r2SCAN meta-GGA predicts that RbKMgCl4 in Pnma has an E_form of -2.20 eV/atom.

r2SCAN meta-GGA predicts that LiCuS2 in Pnnm has an E_form of -0.65 eV/atom.

r2SCAN meta-GGA predicts that Eu2Cu9In8 in R-3m has an E_form of -0.18 eV/atom.

r2SCAN+rVV10 predicts that alpha-La2S3 has an E_form of -2.54 eV/atom. In experiments on it, the formation enthalpy is -2.668 eV/atom (orthorhombic).